We ran DFT (PBEsol) on CsLi2AsBr6 (R-3) (remark: without LO-TO splitting) and found that its ω_max(Γ) is 292 cm-1.